intermetallic Co3PtPd2, (100)-oriented film, ~11 Å thick, indexed on the ordered crystal's axes, outermost Pd replaced by Ni; hybrid DFT (HSE06); DOS within ~0.2 eV of E_F 0.321 states/eV per atom; spin polarisation of the electronic states near the Fermi level -33.70 %; maximum atom-resolved spin moment 2.382 Bohr magnetons